Computed values

rigid-ion Morse (force field) predicts that cubic strontium titanate (Pm-3m) has an energy relative to the R3m structure of 0.00 meV/atom.
SevenNet-0 (machine-learned potential) gives LiAgO (I4/mmm) (started as I4/mmm) an energy relative to the R3m structure of -196.5 meV/atom.
PBEsol gives BiSb (Fm-3m) (remark: doubtful: it includes the strain energy of another functional's geometry) an energy relative to the R3m structure of 26.53 meV/atom.
AM05 predicts that 3C-silicon carbide has an energy relative to the R3m structure of 0.67 meV/atom.
SevenNet-l3i5+D3(BJ) (machine-learned potential) predicts that 6H-cadmium iodide (P3m1) has an energy relative to the R3m structure of 0.00 meV/atom.
LDA gives barium titanate (Amm2) an energy relative to the R3m structure of 0.16 meV/atom.
PBE gives zinc blende ZnS (F-43m) an energy relative to the R3m structure of -1.26 meV/atom.
SevenNet-l3i5 (machine-learned potential) predicts that ZnCuO2 (R-3m) has an energy relative to the R3m structure of 73.77 meV/atom.